Calculated properties

| Compound | Space group | Case | Functional | Remark | Result |
|---|---|---|---|---|---|
| Pt | Fm-3m | free-standing 0.73 nm diameter [111] nanowire, 19 atoms per repeat | PBEsol | - | average bond length change upon relaxation from the ideal cut -2.2 %; maximum transverse internuclear separation d_max in the wire 5.9 angstrom |
| gas-phase reaction Mo((CH3)3CN)2Cl2 → Mo((CH3)3CN)(NH)Cl2 + CH3C(CH2)CH3 | - | - | transition-state theory on PBE0-D3(BJ) with Lindemann falloff | the same calculation in ωB97M-V missed its lab check on main-group rates | log10 k (s⁻¹) at 300 °C in 100 Pa N₂ -7.5 |
| amorphous Si₃N₄ film surface with NH₂ and NH site densities of 4.3 and 4.3 nm⁻², respectively | - | reaction NH2* + PhSH → SPh* + NH3 (PhSH = benzenethiol), 1.16 nm² cell | ωB97M-V//r2SCAN+rVV10 | r2SCAN+rVV10 missed its lab check on barriers; a lower path may exist; its edge-sharing tetrahedra may be unusually reactive; one patch of a glass that a learned potential made; the slab has a lower form | E_a from the adsorbed state 0.99 eV; transition-state energy relative to the separated reactants 0.14 eV |
| C₂H₂ adsorbate on Ir(111) | - | - | rev-vdW-DF2 | - | nearest surface Ir distance from adsorbate C 2.03 angstrom; longest carbon-hydrogen bond length in the adsorbate 1.10 angstrom; d(C–C) in the adsorbate 1.41 angstrom |
| Al in place of Hf at the head-to-tail 90° domain wall on (011) in polar orthorhombic (Pca21) HfO2 | - | a twin that exchanges b and c, by the operation (a,c,b), charge -1, defect at (0.5, 0.5, 0) of the non-polar parent's cell, one defect per 74 Å² of wall | LDA on r2SCAN+rVV10 geometries | not checked against measurements; the two domains differ here, though by symmetry they shouldn't; the periodic cell distorts the wall's potential step; the wall slides freely from some places; the wall is held partway through a step, so it depends on the defects' spacing; uncorrected for its images' field, which can attract the wall | defect–domain-wall binding energy (positive = attractive) 0.205 eV |
| outward diffusion of N at the Si-terminated tetragonal MoSi2(112) surface | - | 1.2 N atoms/nm², from its most stable site up to 2.15 Å deep to that on the surface | RPBE on rescaled rev-vdW-DF2 geometries | not checked against measurements | overall energy barrier without zero-point correction 0.33 eV |
| glassy In₂O₃ | - | O atom (bonded to 4 In; to 3 In without the defect; 3.17 Å from the defect) at interstitial H (charge -1; as a hydroxyl; nearest metals In at 2.7 Å, In at 2.9 Å, In at 2.9 Å, In at 3.0 Å and In at 3.2 Å) | HSE06 on r2SCAN geometries | such values missed their lab check; a learned potential made the glass; the structure isn't a minimum in HSE06; it may ionize in a larger cell; metals trap two of the electrons, and in HSE06 such forms are almost never as stable as charge +1; includes a lasting rearrangement of the glass; the sign means little, as η is near 1 | NQCC C_Q for ¹⁷O 3.41 MHz |
| the gas-phase ion-pair formation e⁻ + GeCl2Br → GeClBr⁺ + Cl⁻ + e⁻ | - | - | PBE0-D3(BJ)//ωB97X-D3(BJ) | not checked against measurements | E_th (thermochemical, 0 K) 8.33 eV |
| rutile TiO₂ with 2 Ti replaced by Y and 1 oxygen vacancy in a supercell of 8 formula units | - | lowest arrangement found, (110) film clamped to the lattice of IrO2, space group Cm, the ideal rutile cell's axes a ≤ b | r2SCAN+rVV10 | not checked against measurements; the rutile cell is partly reconstructed; functionals disagree on how polar it is; for one orientation of the dopants; undoped rutile TiO2 comes out much too soft; includes local shifts around the defects | mean polar displacement Δ_Ti along a 0.091 angstrom; mean Ti polar displacement along the b axis 0.034 angstrom; polar displacement parallel to c averaged over titanium sites 0.000 angstrom |
| dissociative (e,2e) reaction of gas-phase RuHF leading to neutral RuH and the F⁺ ion | - | - | B2GP-PLYP-D3(BJ)//ωB97X-D3(BJ) | not checked against measurements; a ground state's spin is unsure | E_th (thermochemical, 0 K) 21.74 eV |
| amorphous mixed oxide of indium, gallium and zinc in the atomic proportions 1:3:6 | - | O atom (bonded to 1 In, 1 Ga and 2 Zn; 2.88 Å from the defect) at interstitial H (charge +1; as a hydroxyl; nearest metals Zn at 2.5 Å, In at 2.5 Å, Zn at 2.8 Å, In at 2.8 Å and Zn at 2.8 Å) | r2SCAN | not checked against measurements; a learned potential made the glass; without the cell's charged background, about 0.2 eV higher per unit of positive charge; with the core hole its sign may differ | initial-state contribution to the O 1s binding energy shift from the average over O atoms in the defect-free film -0.32 eV; initial-state ΔBE(O 1s) vs. the same atom without the defect -0.08 eV |
| IGZO | #160 | Si_In, ordered model, charge +1 | HSE06 | its small supercell probably lowers the symmetry | minimum principal value of the onsite force-constant tensor Φ_ii of the silicon atom 17.0 eV/Å²; middle eigenvalue of the on-site force-constant matrix of Si 20.5 eV/Å²; largest eigenvalue of the on-site force-constant matrix of Si 20.5 eV/Å² |
| antipolar orthorhombic (Pbca) HfO2 with Cd on 6.25% of the cation sites and compensating vacancies on 3.12% of the O sites | - | stress-free, one quasi-random Hf30Cd2O62 cell | LDA | not checked against measurements | calculated bandgap energy (counting any defect levels) 3.22 eV |
| bare TiN(100) surface versus an amorphous Al₂O₃ surface with 7.2 OH per nm² | - | initial uptake of bis(tert-butylimido)bis(dimethylamido)molybdenum after the inhibitor aniline (100 Pa; a full layer wherever it stays), precursor at 10 Pa | transition-state theory on rev-vdW-DF2//r2SCAN+rVV10 (no better than guessing on published processes) | this method missed its lab check on sticking probabilities; first steps on ideal surfaces, not a film's selectivity; one patch of a glass that a learned potential made; the limits are for a further step that takes 1 s or no time; the slab has a lower form; this approach missed its lab check on selectivity; uptake on TiN(100) may be too low | lower-bound log₁₀ uptake-rate ratio, TiN(100)/Al₂O₃, at 250 °C -61.0; lower-bound log₁₀ uptake-rate ratio, TiN(100)/Al₂O₃, at 350 °C -51.4; upper bound of the log10 uptake-rate ratio of TiN(100) to Al₂O₃ at 250 °C -59.7; upper bound of the log10 uptake-rate ratio of TiN(100) to Al₂O₃ at 350 °C -50.3 |
| the reaction Al(C2H5)F2* → Al(C2H5)F* + F* on Al/Ir-terminated IrAl(110) | - | - | harmonic transition-state theory on RPBE//rev-vdW-DF2 | - | log10 k_f(200 °C) in s⁻¹ 6.3; log10 k_f(300 °C) in s⁻¹ 7.5; log10 k_f(400 °C) in s⁻¹ 8.4; common logarithm of the rate constant of the back reaction in s⁻¹ per site, at 300 °C and unit coverages 11.9; log10 of the probability of reaction per surface impingement from the gas at 300 °C -0.3 |
| gas-phase dissociative electron attachment e⁻ + nBuNH2 → nBu⁻ + NH2 | - | parent molecule: butylamine | r2SCAN-D4//ωB97X-D3(BJ) | not checked against measurements | E_th (thermochemical, 0 K) 3.44 eV |
| monoclinic hafnium(IV) oxide | - | Agᵢ | r2SCAN | this charge state isn't settled | shortest Ag–O separation, defect charge -2 2.22 angstrom; shortest Ag–O separation, defect charge -3 2.24 angstrom |
| amorphous mixed oxide of indium, gallium and zinc in the atomic proportions 5:1:3 | - | O atom (bonded to 1 In and 3 Zn at 1.97 to 2.18 Å), defect-free, quenched sample 3 | r2SCAN | such values missed their lab check; a learned potential made the glass | NQCC C_Q for ¹⁷O -4.23 MHz; quadrupolar asymmetry parameter η_Q 0.81 |
| Ge-Ge bond cleavage by HF in the germanium cluster model GeH(OH)₂-GeH₃ in water | - | 3 further explicit waters, etchant at 1 mol/L, associative path | LC-ωPBE-D3(BJ)/SMD//B3LYP-D4 | this method missed its lab check; in ωB97M-V/SMD it lies below a neighboring minimum, so is no barrier from that side | G(TS1) − ΣG(isolated reactants) at 25 °C (Ge–F bond formation and 2 H transfers) 54.2 kJ/mol; Gibbs free energy change at 25 °C from the isolated reactants to the third transition state (transfer of hydrogen) 138.6 kJ/mol |
| β-Ga₂O₃ (C2/m) with substitutional H_O at a concentration of 1.6×10²¹ cm⁻³ (2.78% of O sites) | - | periodic array of neutral dopants, site beside 3 Ga (1 of them tetrahedral), at the undoped r2SCAN lattice, site symmetry m, no spin-orbit coupling | HSE06 on r2SCAN geometries | not checked against measurements | calculated undoped band-gap energy E_g0 4.149 eV |
| gaseous ScHEt2 | - | name: diethylhydridoscandium | binary-encounter-Bethe (BEB) theory on Hartree-Fock orbitals with an ωB97M-V threshold | not checked against measurements; Hartree-Fock's electronic state may differ from DFT's | electron-impact ionisation rate coefficient for Maxwellian electrons at kT = 2 eV 6.6e-16 m³/s; electron-impact ionisation rate coefficient for Maxwellian electrons at kT = 3 eV 4.4e-15 m³/s; electron-impact ionisation rate coefficient for Maxwellian electrons at kT = 5 eV 2.5e-14 m³/s; electron-impact ionisation rate coefficient for Maxwellian electrons at kT = 10 eV 1.2e-13 m³/s |
| ionizing collision of an electron with a free MgO molecule yielding Mg + O⁺ + 2e | - | - | PBE0-D3(BJ)//ωB97X-D3(BJ) | not checked against measurements | E_th (thermochemical, 0 K) 16.12 eV |
| amorphous ternary oxide containing gallium and zinc in a mole ratio of 2 to 1 | - | O atom (bonded to 4 Ga; 3.43 Å from the defect) at an O vacancy holding one H (charge +1; as H on metal; the missing O was bonded to 3 Ga; nearest metals Ga at 1.8 Å, Ga at 2.0 Å, Ga at 2.3 Å, Zn at 3.2 Å and Ga at 3.3 Å) | LAK on r2SCAN geometries | such values missed their lab check; a learned potential made the glass | NQCC C_Q for ¹⁷O 2.76 MHz |
| gas-phase reaction AlEt3(PMe3) → AlEt3 + PMe3 | - | - | PBE0-D3(BJ) | - | d(Al-P) to the leaving ligand in the reactant 2.495 angstrom; sum of Wiberg-Mayer bond orders to the leaving ligand 0.57; relaxed force constant of the dissociating bond 74 N/m; Bader charge of the leaving ligand in the reactant 0.05 e; electronic dissociation energy to frozen fragments 140 kJ/mol |